tetragonal Cs₂Rb₅O₂Br₃ [I4/mmm]
functional: r²SCAN
E_g (r2SCAN, no SOC): 1.19 eV